Calculated properties

| Compound | Space group | Case | Functional | Remark | Result |
|---|---|---|---|---|---|
| hexagonal LaRu3Si2 | P6/mmm | - | DFT (PBEsol) | - | density of states N(E) averaged over approximately E_F ± 0.2 eV 0.908 states/eV per atom |
| orthorhombic BaSrZr2O6 | Pmm2 | -2% uniaxial strain parallel to [100] | DFT (PBEsol) | - | computed E_g^dir 3.565 eV |
| α-BeCl2 | Ibam | +3.6% (001) biaxial strain, out-of-plane dimension fixed | PBEsol+D3 | - | hole effective mass (harmonic mean over directions) 3.466 m₀ |
| tetragonal NaLiB2O4 | I-4 | pressure: 1.5 GPa | DFT (PBE) | - | CBM effective mass 0.65 m₀ |
| tetragonal Ag6InSn | P4/mmm | - | DFT (PBEsol) | without LO-TO splitting | highest-frequency Γ mode without LO–TO splitting 154 cm-1 |
| PbBe4SSe4 | Imm2 | - | DFT (PBEsol) | - | ρ 5.053 g/cm^3; mean NN distance 2.267 angstrom; a-axis length 3.671 angstrom; lattice parameter b 3.713 angstrom; lattice parameter c 28.50 angstrom; Pb-site bond length averaged over the 4 nearest neighbours 2.854 angstrom |
| Bi8Se3Te | P3m1 | - | DFT (r2SCAN) | - | density of states N(E) averaged over approximately E_F ± 0.4 eV 0.461 states/eV per atom |
| Hf2Sn2TeS3Se4 | - | two-dimensional structure, under an in-plane biaxial strain of -2% | PET-OMat-S (machine-learned potential) | - | E(ε) − E(0) 7.196 meV/atom; mean in-plane 2D stress (positive = tensile) -1.465 N/m |